When Hf2Ti2NbN5 (space group R3m) is calculated with PBE, the density of states within about 0.2 eV of the Fermi energy is 0.370 states/eV per atom.

We ran PBEsol on a 2D form of GeSe (+1% biaxial strain in its plane) and found that its ionisation energy is 4.44 eV.

When Co2PtNi (space group Pmmm, no. 47) is calculated with PET-OMat-S (machine-learned potential), the bulk modulus is 180 GPa.

When Ta3SiC4 (space group P-43m, no. 215) is calculated with PET-OMat-S (machine-learned potential) (remark: without LO-TO splitting), the highest-frequency Γ mode without LO–TO splitting is 691 1/cm.

When Ta2WMo3C6 (space group Cm, no. 8) is calculated with PET-OMat-S (machine-learned potential), the lowest zone-center optical phonon frequency (negative if imaginary) is 39.12 1/cm.

When B4NPAs2 (space group Pmm2, no. 25) (at 3 GPa) is calculated with PBE+D3(BJ), the volume is 13.4 A^3/atom.

We ran r²SCAN on Hf2Zr3N5 (space group R-3m, no. 166) (+1% uniaxial strain along [010]) and found that its volume is 11.9 A^3/atom.

When Zr2SeTe3 (space group P3m1, no. 156) (+1% biaxial strain in the (0001) plane) is calculated with r2SCAN+rVV10, the computed energy gap is 0.00 eV.